DFT results

Q: What does r2SCAN, for one domain at 0 K give for W4Nb3ZrMgLi3O24 (R3)?
A: The magnitude of the longitudinal piezoelectric coefficient d_33 along c is 8.5 pC/N.

Q: What does r2SCAN+rVV10 give for BiPb3In (Cm)?
A: The density is 10.47 g/cm3, the E_hull (compound itself excluded from the hull) is 45 meV per atom, the cohesion energy is 2.87 eV/atom and the electronic DOS g(E_F) is 0.47 per eV per atom.

Q: What does r2SCAN+rVV10 give for TiZrMnK6O4F8 (C2/m)?
A: The K_0 is 73 GPa.

Q: What does DFT (r2SCAN) give for a (110)-oriented surface of Re4W3Al4NaO27 (Pmc21)?
A: The workfunction is 5.2 eV.